{"compound": "CuHg2GaSe4", "space_group": "I-42m", "system": "temperature: 300, mass of: Hg, mass: 65.4", "method": "Boltzmann equation in r2SCAN+rVV10, with Hg's mass set to 65.4", "remark": "without scattering by electrons", "b-direction κph at 300 K from the Peierls–Boltzmann equation at the r²SCAN level, with one element assigned a different atomic mass [W/mK]": 1.34, "r²SCAN Boltzmann transport lattice thermal conductivity κ_lat along c at 300 K with an artificial mass for one element [W/mK]": 1.05}
{"compound": "Y2Te4O11", "space_group": "C2/c", "system": "gap: HSE06, wavelength: 589, thickness: 500", "method": "r2SCAN with independent particles and HSE06's gap, at 589 nm", "refractive index at 589 nm (for photon energies below the direct gap)": 2.11, "birefringence Δn at 589 nm for a photon energy below the direct gap": 0.256}
{"compound": "beta-As2Te3", "space_group": "R-3m", "method": "r2SCAN's bands fitted to HSE06's (with spin-orbit coupling)", "band gap used in the calculation (HSE06 with spin-orbit coupling) [eV]": 0.38}
{"compound": "AgGaSeS", "space_group": "#24", "system": "(102) surface", "method": "r2SCAN", "surface energy [J/m^2]": 0.43}